Calculations on monoclinic C2TaW (No. 12) with GGA-PBEsol yield a density of states within about 0.4 eV of the Fermi energy of 0.391 states/eV per atom.
Calculations on orthorhombic Cd3PbSe4 (No. 38) with AM05 (remark: without LO-TO splitting) yield a highest optical phonon frequency at Γ of 179 cm⁻¹.